First-principles data

We ran PBE0-D3(BJ) on r²SCAN+rVV10 geometries on the reaction Se-Se + H2S → Se-SH + H-Se of one molecule with one Se-Se bond in GeSe2 in non-crystalline form (one bond, 2.34 Å, low-TS site, attacked Se: 1 Se, 1 Ge, leaving Se: 1 Se, 1 Ge, at 102° to the bond) (remark: barely checked against measurements; a learned potential made the glass; other bonds change too; probably about 0.2 eV too low, to judge by coupled cluster on molecules) and found that its transition-state energy (relative to the free gas and the empty glass) is 1.30 eV and its activation barrier (from the molecule's lowest state beside the bond) is 1.65 eV. We ran DD-PBE0 on HSE06 geometries on a pair made of a Zn-on-Al substitution and a C-on-O substitution in corundum (aluminum oxide) (charge 0, spin 1/2, about C1 symmetry, nucleus: O with 3 Al at 1.82 to 2.03 Å and 1 Zn at 2.11 Å, 2.55 Å from the atom with the most spin) (remark: this charge is never the stable one) and found that its isotropic ¹⁷O hyperfine coupling a is -35.9 MHz, its axial ¹⁷O hyperfine coupling b (A∥ = a + 2b) is -11.1 MHz, its quadrupole coupling eQVzz/h of ¹⁷O is 1.82 MHz and its net spin on the atom (in its Voronoi cell) is 0.066 electrons.